Calculated properties

formula & symmetry & system & functional & remark & result \\
\hline
SrCaTe4 & P4/nbm & - & PBEsol+D3 & doubtful: it includes the strain energy of another functional's geometry & formation energy -1.13 eV/atom \\
WGe2 & I4/mmm & Hf substituting for W, 1 in 9 & LDA & doubtful: it includes the strain energy of another functional's geometry & substitution energy -1.30 eV \\
K2PtTeSe & C2/m & - & PET-OMAD-S (machine-learned potential) & - & volume 29.2 Å³/atom \\
layered hexagonal MgMoN2 & - & Mn on the Mg site (MnMg), 25% Mn doping & r2SCAN+SOC & - & net spin moment of the cell 4.999 μB; largest spin moment on one atom 4.324 μB; largest orbital moment on one atom, in size 0.002 μB \\
MnCuGa & P-6m2 & (11-20) facet, 4.1 Å thin film & HSE06 & - & net magnetic moment 1.36 μB/atom \\
WNi2 & - & (110) film, about 11 Å thick ({111} on the underlying cubic axes), with Fe for the outermost Ni & HSE06 & - & density of states within about 0.2 eV of the Fermi level 0.453 states/eV per atom; spin polarisation near the Fermi level -13.39 %; largest spin moment on one atom 2.971 μB \\
Fe4Sb4SeS3 & P1 & - & MS-PBEl & doubtful & mean electron effective mass 2.11 m_e \\
PdZrWSe6 & - & neutral vacancy on the Se sublattice (VSe) (site 2 of 6) in a sheet, 27-atom supercell & r2SCAN+SOC & - & density of states within about 0.4 eV of the Fermi level 0.207 states/eV per atom \\
SrCaS2 & I41/amd & - & LMBJ & doubtful & mean electron effective mass 0.51 m_e \\
KFeAs & P4/nmm & (100) facet, 7.7 Å thin film & PBEsol & - & surface energy 0.60 J/m2 \\
RuIrCo3 & - & (010) thin film, thickness ≈ 7 Å, indices referred to the ordered cell, Rh substituted for the outermost Co & r²SCAN & doubtful & work function 5.06 eV \\
lead dioxide & Pnma & Pd on the Pb site (PdPb), 1 of 8 replaced & r²SCAN & doubtful: the average over energy may be far from the value at the Fermi level itself, and can even change the other way & density of states within about 0.4 eV of the Fermi level 0.256 states/eV per atom \\
PbTi2SnO6 & Amm2 & - & r²SCAN & - & calculated widest gap near the Fermi level 1.531 eV; calculated gap between filled and empty levels 1.531 eV \\
La6Co2Pd & P-31m & (11-20) facet, 3.5 Å thin film & r2SCAN+rVV10 & doubtful & density of states within about 0.2 eV of the Fermi level 1.157 states/eV per atom \\
Ta2W2S7Te & P1 & neutral vacancy on the S sublattice (VS) (site 6 of 7), 24-atom supercell & r2SCAN+D3(BJ) & - & density of states within about 0.4 eV of the Fermi level 0.321 states/eV per atom \\
Hg5Se2Te3 & Imm2 & - & r²SCAN & - & volume 33.1 Å³/atom \\
Sn3Si5Ge8 & R3m & - & r2SCAN+SOC & - & density of states within about 0.4 eV of the Fermi level 0.054 states/eV per atom \\
NaLa2TaO6 & R3 & F on the O site (FO) (site 1 of 2), 1 of 24 replaced & HISS & - & calculated widest gap near the Fermi level 4.590 eV; calculated gap between filled and empty levels 2.055 eV; net spin moment of the cell 1 μB; largest spin moment on one atom 0.378 μB \\
AgHg2BS4 & Pmn21 & Cl on the S site (ClS) (site 3 of 3), 1 of 16 replaced & LDA & doubtful: it includes the strain energy of another functional's geometry & substitution energy 1.03 eV \\
NbMoS2Se2 & C2/m & nanosheet, number of layers: 1 & rVV10 & - & formation energy -0.78 eV/atom \\
LaYGa2O6 & R32 & - & r²SCAN & - & calculated band gap 4.63 eV \\
Mn2Fe3Al3 & Immm & (010) surface, 7.9 Å film & PBEsol & doubtful & net magnetic moment 0.36 μB/atom \\
In4Al2N5As & Cm & Si on the Al site (SiAl) (4-fold site), 1 of 6 replaced & LDA & - & density of states within about 0.4 eV of the Fermi level 0.122 states/eV per atom \\
Ra2PdO3 & Immm & (010) facet, 8.2 Å thin film & r2SCAN+D3(BJ)-ATM & - & electron affinity 2.37 eV \\